Calculated properties

Formula  System  Method  Remark  Result
Si0.5Ge0.5(100)-(2×1), with one Cl on each dimer atom  etch step (*Ge)(*Si)GeCl2 + HCl(g) → (*Si)GeCl3 + *GeH (HCl breaking the Ge-Ge back bond; once the site has reacted with 1 HCl), at the Ge that starts bonded to Cl at 2.17, Cl at 2.18, Si at 2.41 and Ge at 2.45 Å, whose 2.45 Å bond breaks, 1.22 nm² cell  rev-vdW-DF2//r2SCAN+rVV10  r2SCAN+rVV10 missed its lab check on barriers; includes the strain of a crowded layer; one random arrangement of the alloy  activation energy E_a with respect to the adsorbed reactant state 1.58 eV; transition state energy E_TS referenced to the free reactants 1.40 eV; activation energy of the reverse reaction 1.34 eV; overall forward barrier (maximum energy rise between any two states in reaction order) 1.58 eV
amorphous SiO2  reaction Si-O + NH3 → Si-NH2 + H-O of one molecule with one Si-O bond, mean over 3 typical bonds  r2SCAN+rVV10  barely checked against measurements; a learned potential made the glass; probably about 0.2 eV too low, to judge by coupled cluster on molecules; at some sites it includes the molecule's move from another atom, where it may react more easily  activation energy relative to the molecule's lowest-energy state next to the bond 2.15 eV
Si(100)-(2×1), with one H on each dimer atom  reaction Si-H* + SiHCl3 → Si-Cl* + SiH2Cl2, 1.18 nm² cell  r2SCAN+rVV10  this method missed its lab check on barriers  reaction barrier from the adsorbed state 1.57 eV; ΔE_TS (vs. separated reactants) 1.27 eV
β-Si3N4(0001) with 6.0 surface NH2 and 6.0 surface NH species per square nanometre  reaction N-H* + Ti(OiPr)4 → N-Ti(OiPr)3* + iPrOH (first ligand exchange), lateral cell area of 1.50 nm²  ωB97M-V//r2SCAN+rVV10  r2SCAN+rVV10 missed its lab check on barriers  energy barrier measured from the adsorbed state 0.86 eV; relative energy of the transition state (zero = separated reactants) -0.29 eV; reverse barrier from the adsorbed products 0.36 eV; overall energy barrier including desorption (largest rise from any state to a later one) 1.10 eV
hydrogen-free a-SiOC containing 9 at.% carbon (Si42C10O64 cell)  reaction Si-O + H2O → Si-OH + H-O of one molecule with one Si-O bond, averaged over 3 representative bonds  rev-vdW-DF2 on r2SCAN+rVV10 geometries  barely checked against measurements; the glass is a bond-switching model; probably about 0.2 eV too low, to judge by coupled cluster on molecules; at some sites the attacked bond doesn't fully break; at some sites it includes the molecule's move from another atom, where it may react more easily  activation energy relative to the molecule's lowest-energy state next to the bond 1.47 eV
hydroxylated α-Al2O3(0001), with 5.1 terminal OH and 5.1 bridging OH per nm²  reaction O-H* + HfCl4 → O-HfCl3* + HCl (first ligand exchange), lateral cell size 1.37 nm²  RPBE//r2SCAN+rVV10  r2SCAN+rVV10 missed its lab check on barriers; a higher saddle may lie on the way; other bonds change too  reaction barrier with respect to the adsorbed initial state 2.34 eV; overall energy barrier including desorption (largest rise from any state to a subsequent one) 2.34 eV
Cu2O(100) with 5.6 bridging OH per nm² (a model of copper's native oxide)  reaction AlMe3 → AlMe2* + Me* (AlMe3 = trimethylaluminium), 1.43 nm² cell  rev-vdW-DF2//r2SCAN+rVV10  r2SCAN+rVV10 missed its lab check on barriers; the saddle covers only part of the step  reaction barrier from the adsorbed state 1.07 eV; ΔE_TS (vs. separated reactants) -0.08 eV
hydrogen-terminated Ge(001)-2×1 surface  reaction H* + H* → H2(g) (recombinative desorption) with one atom from each of two neighbouring top atoms that aren't dimerised (GeH-H and SnH-H), lateral cell area of 2.56 nm²  RPBE//r2SCAN+rVV10  r2SCAN+rVV10 missed its lab check on barriers; a lower path may exist  reaction barrier 1.35 eV; reverse barrier from the adsorbed products 1.83 eV
amorphous HfO2 surface bearing 6.7 OH groups per nm²  reaction O-H* + benzaldehyde → O-(benzaldehyde·H)*, slab cell with a surface area of 1.19 nm²  rev-vdW-DF2//r2SCAN+rVV10  r2SCAN+rVV10 missed its lab check on barriers; one patch of a glass that a learned potential made  reaction barrier from the adsorbed state 0.98 eV; ΔE_TS (vs. separated reactants) -0.17 eV
bare Mo(110)  reaction HfCp(OMe)3 → C8H13HfO3* + H* (by C-H scission; HfCp(OMe)3 = (cyclopentadienyl)trimethoxohafnium), 1.12 nm² cell  r2SCAN+rVV10  this method missed its lab check on barriers  reaction barrier from the adsorbed state 0.44 eV; ΔE_TS (vs. separated reactants) -2.90 eV
bare Pt(111)  reaction Ru(chd)(CO)3 → RuC9H8O3* (in which its Ru-C bond parts; Ru(chd)(CO)3 = tricarbonyl(1,3-cyclohexadiene)ruthenium), 1.07 nm² cell  rev-vdW-DF2//r2SCAN+rVV10  r2SCAN+rVV10 missed its lab check on barriers; its electronic state is in doubt; the adsorbed molecule has a nearly broken bond; the saddle may be that of another motion  reaction barrier from the adsorbed state 2.03 eV
Ru(0001) (clean surface)  reaction Ru(cymene)(chd) → C16H21Ru* + H* (by C-H scission; Ru(cymene)(chd) = (1,3-cyclohexadiene)(p-cymene)ruthenium) at a full inhibitor layer of aniline (bound by aniline → C6H6N* + ½ H2; 1.9 per nm²), less one molecule per cell,, slab cell with a surface area of 1.57 nm²  r2SCAN+rVV10  not checked against measurements; a higher saddle may lie on the way; crowded by its periodic images  reaction barrier from the adsorbed state 0.43 eV